At the r2SCAN level, Be2ScF7 (space group C2) shows a mass per unit volume of 2.62 g/cm^3, an energy above the convex hull of competing phases of 16 meV per atom and an atomization energy per atom of 5.57 eV/atom. At the r2SCAN level, trigonal Np2Cs2F13 (space group P-3, no. 147) shows a mass per unit volume of 4.98 g/cm^3, an energy above the convex hull of competing phases of 97 meV per atom, an atomization energy per atom of 4.57 eV/atom and an electronic density of states at the Fermi level N(EF) of 0.62 per eV per atom. According to r2SCAN, tetragonal PdZnK2F6 (space group P4/mmm, no. 123) has a mass per unit volume of 4.18 g/cm^3, an energy above the convex hull of competing phases of 3 meV per atom and an atomization energy per atom of 3.72 eV/atom. According to PBE, hexagonal TaHfN2 (space group P6_3/mmc, no. 194) has a mass per unit volume of 14.35 g/cm^3, an energy above the convex hull of competing phases of 121 meV per atom, an atomization energy per atom of 7.55 eV/atom and an electronic density of states at the Fermi level N(EF) of 0.46 per eV per atom. According to r2SCAN+rVV10, rhombohedral TlRb3Br6 (space group R-3c, no. 167) has a mass per unit volume of 4.51 g/cm^3 and an atomization energy per atom of 2.79 eV/atom. According to r2SCAN, tetragonal Pb3Ni2Mg12 (space group I4/mmm, no. 139) has a mass per unit volume of 4.69 g/cm^3, an energy above the convex hull of competing phases of 47 meV per atom, an atomization energy per atom of 2.34 eV/atom and an electronic density of states at the Fermi level N(EF) of 0.35 per eV per atom. According to r2SCAN, tetragonal BiPO4 (bismuth orthophosphate) (space group I4_1/a, no. 88) has a mass per unit volume of 7.16 g/cm^3, an energy above the convex hull of competing phases of 47 meV per atom and an atomization energy per atom of 4.88 eV/atom. As measured, BiPO4 (P21/m) has a density of 6.323 g/cm³. According to r2SCAN, orthorhombic Ni2MoTa3 (space group Fmm2, no. 42) has a mass per unit volume of 13.89 g/cm^3, an atomization energy per atom of 6.65 eV/atom and an electronic density of states at the Fermi level N(EF) of 0.77 per eV per atom. According to r2SCAN, CaCuSi (space group P63/mmc) has a mass per unit volume of 3.63 g/cm^3, an atomization energy per atom of 3.97 eV/atom and an electronic density of states at the Fermi level N(EF) of 0.618 per eV per atom. At the r2SCAN+rVV10 level, KNiCl3 (space group P63/mmc) shows a mass per unit volume of 2.94 g/cm^3, an energy above the convex hull of competing phases of -12 meV per atom and an atomization energy per atom of 3.56 eV/atom. At the r2SCAN+rVV10 level, orthorhombic TiSi2S4Br3 (space group Imma, no. 74) shows a mass per unit volume of 2.92 g/cm^3 and an atomization energy per atom of 4.13 eV/atom. At the r2SCAN level, HfMoP (space group P-62m) shows a mass per unit volume of 10.83 g/cm^3, an energy above the convex hull of competing phases of -76 meV per atom, an atomization energy per atom of 6.16 eV/atom and an electronic density of states at the Fermi level N(EF) of 0.33 per eV per atom. According to r2SCAN, tetragonal Zn2CuMnSb2 (space group P-4m2, no. 115) has a mass per unit volume of 7.47 g/cm^3, an energy above the convex hull of competing phases of 97 meV per atom, an atomization energy per atom of 2.58 eV/atom and an electronic density of states at the Fermi level N(EF) of 0.24 per eV per atom. At the r2SCAN level, hexagonal PbTh (space group P6_3/mmc, no. 194) shows a mass per unit volume of 10.72 g/cm^3, an atomization energy per atom of 4.78 eV/atom and an electronic density of states at the Fermi level N(EF) of 0.337 per eV per atom. In experiments on PbTh (tetragonal, related to α-ThSi2, I41/amd), the density is 12.51 g/cm³ (X-ray density, X-ray powder diffraction). At the r2SCAN+U level, stibivanite (VSb2O5) (space group C2/c, no. 15) shows a mass per unit volume of 5.08 g/cm^3 and an energy above the convex hull of competing phases of 40 meV per atom. Measurements on it find a density of 5.26 g/cm³ (stibivanite-2M, calculated from X-ray cell). According to r2SCAN+rVV10, KOH·5H2O (space group P1) has a mass per unit volume of 1.69 g/cm^3, an energy above the convex hull of competing phases of 25 meV per atom and an atomization energy per atom of 3.57 eV/atom.